Formula; Space group; Theory; Static refractive index n(0); High-frequency dielectric constant ε_∞; n(589 nm); Birefringence Δn at long wavelengths; Double refraction for 589 nm light; Lowest photon energy with direct absorption coefficient α_dir ≥ 1 μm⁻¹ [eV]
TlPb2LaSe4; P2/m; r²SCAN shifted to the HSE06 gap + SOC; 3.52; 12.4; 4.24; 0.081; 0.190; 0.97